Calculated properties

- HfZrBr2Cl6 (P1): r²SCAN (remark: doubtful: it includes the strain energy of another functional's geometry) formation energy -2.02 eV/atom
- Cd<sub>4</sub>SeS<sub>2</sub>Te (Pmm2): PET-OMat-S (machine-learned potential) volume 29.4 Å³/atom